Computed values

compound; space group; functional; remark; result
Ca₃SnO (100)/CaO (100) heterointerface; -; r2SCAN+rVV10 with HSE06 band edges; -; "valence offset (film less substrate) 4.52 eV; conduction offset (film less substrate) -0.549 eV"
Ga₄SnO₈; C2/m; HSE06 with spin-orbit coupling where it matters, over all directions; -; mean electron mass 0.29 m_e
Au (110)/CsS (011) stack, coincidence cell 4; -; r2SCAN+rVV10; this method failed a lab check: work of separation; work of separation 0.571 J/m²
HfSiO₄ (101)/Ba₃P₂O₈ (011̄5) heterointerface; -; r2SCAN+rVV10 with HSE06 band edges; -; "valence offset (film less substrate) -0.0699 eV; conduction offset (film less substrate) 0.162 eV"